Calculated properties

[r2SCAN+rVV10] Ag₃NSeO₃ [R3c]: calculated band gap = 0.89 eV
[G0W0 with spin-orbit coupling] Mg₂ZnO₃ [Immm]: calculated band gap = 5.71 eV
[an optimally tuned hybrid] ErCu₃Se₃ [P3̄1m] (remark: 4f levels left out): calculated band gap = 2.12 eV
[HSE06] RhTi₇(CO₃)₁₆ [P1̄]: calculated band gap = 1.87 eV
[HSE06] Mg₂HgZn₂Se₅ [I4̄m2]: calculated band gap = 1.88 eV
[G0W0 with spin-orbit coupling] SrZn2As2 [P-3m1]: calculated band gap = 1.16 eV
[r2SCAN] Zr₃₆Ga₁₂O₁₂N [Pm], no spin: calculated band gap = 0.00 eV
[HSEsol] Zn₁₅SnTa₈N₂₄ [P1]: calculated band gap = 1.49 eV
[HSE06] HfZr₇Mo₄O₁₆(PO₄)₈ [P1]: calculated band gap = 4.84 eV
[r2SCAN0] Lu₈Y₇BiO₂₄ [P3̄m1]: calculated band gap = 4.88 eV
[HSE06] In₂GeTe [I4̄2d]: calculated band gap = 0.40 eV
[HSE06] BaCa₇Hf₁₂O₃₂ [Cm]: calculated band gap = 5.82 eV